| crystal | symmetry | case | functional | result |
|---|---|---|---|---|
| LuScO2Br2 | P4mm, tetragonal | (001) in-plane biaxial strain of -2.4% | PBE+D3(BJ) | lattice parameter a 3.581 Å; unit-cell parameter c 8.442 Å; theoretical density 6.316 g/cm3; ⟨dNN⟩ 2.402 Å; shortest Sc nearest-neighbour distance 2.072 Å; maximum distance from Sc to its first-shell neighbors 2.072 Å |
| B2NP | R3m, rhombohedral | +1.5% (0001) biaxial strain, out-of-plane dimension fixed | PET-OMAD-S (machine-learned potential) | lowest ω_opt(Γ) (< 0 if imaginary) 291.9 cm^-1 |
| In3AsSb2 | Imm2, orthorhombic | under uniaxial strain of -1.5% in the [100] direction | PBE | maximum distance from In to its first-shell neighbors 2.871 Å; average strain perpendicular to the loading direction 0.394 % |
| Ni3CoB4 | Pm, monoclinic | - | PBEsol | volume per atom 7.8 A^3/atom |
| ScAlZrO5 | Amm2, orthorhombic | at p = 6 GPa | PBEsol | conduction-band effective mass 1.84 m₀ |
| CaCdZn10 | P6/mmm, hexagonal | - | PBE | mean density of states in a window of roughly ±0.4 eV centred on EF 0.368 states/eV per atom |
| WMoS3Se | P3m1, trigonal | - | PBE | computed Eg^dir 1.130 eV |
| cobalt(II) telluride | P63/mmc, hexagonal | (0001) in-plane biaxial strain of -1.5% | r2SCAN+SOC | volume per atom 17.0 A^3/atom |
| YPt3B | Pm-3m | on the lattice of YRh3B | PBEsol | computed E_gap 0.00 eV |
| In5BN6 | P3m1, trigonal | - | HSE06 | computed E_gap 0.78 eV |
| Cd2ZnTe3 | Cm, monoclinic | under uniaxial strain of -0.5% in the [001] direction | PBE | lattice parameter a 23.76 Å; b 4.586 Å; unit-cell parameter c 7.897 Å; theoretical density 5.500 g/cm3; ⟨dNN⟩ 2.753 Å; shortest Zn nearest-neighbour distance 2.683 Å |
| SnReSe4 | P3m1, trigonal | at p = 0.5 GPa | LDA | magnetic moment per atom 0.12 μB/atom |